DFT-r2SCAN run on K9Se (P-3m1) finished: net magnetization = 0.0 Bohr magnetons per atom
DFT-r2SCAN run on hexagonal Tl₃CuSn₂Se₃S₃ (P6₃) finished: net magnetization = 0.0 Bohr magnetons per atom
r2SCAN+rVV10 run on rhombohedral Cs₃InGe₃Cl₁₂ (R3m) finished: net magnetization = 0.0 Bohr magnetons per atom
DFT-r2SCAN run on monoclinic Li₂Nd₂Ti₃O₁₀ (P2₁/c) (remark: 4f moments left out) finished: net magnetization = 0.0 Bohr magnetons per atom